- AgCrOF<sub>2</sub> [I4/mcm, no. 140]: r²SCAN+rVV10 volume 11 Å³ per atom
- LaCrSe<sub>3</sub> [Pnma, no. 62]: r²SCAN density 6.23 g/cm³, energy above competing phases -13 meV/atom, cohesive energy 4.60 eV/atom
- Zr<sub>6</sub>Ta<sub>2</sub>Mo<sub>2</sub>C<sub>9</sub> [R-3m, no. 166]: r²SCAN magnetic moment 0.0 μB per atom
- CdVF<sub>4</sub> [P2/c, no. 13]: r²SCAN formation energy -2.7 eV per atom